ordered Cd<sub>0.5</sub>Hg<sub>0.5</sub>Te, (11-20)-oriented film, ~7 Å thick ({110} of the parent cubic lattice), outermost Te replaced by S / DFT-PBEsol / electron affinity χ 5.04 eV